Calculated properties

Within rSCAN, trigonal Fe3Co2Ni in P-3m1, no. 164 is found to have a DOS within ~0.2 eV of E_F of 1.143 states/eV per atom, a near-E_F spin polarization of -75.53 % and a largest on-site spin moment of 3.046 μB.
trigonal Zr4Al2CN in P-3m1, no. 164 ((0001)-plane biaxial strain: +2.4%, cell clamped out of plane) was studied in DFT (PBEsol), where its DOS within ~0.2 eV of E_F equals 0.342 states/eV per atom, its E_strain equals 18.30 meV/atom and its ⟨σ_∥⟩ (tension positive) equals 7.255 GPa.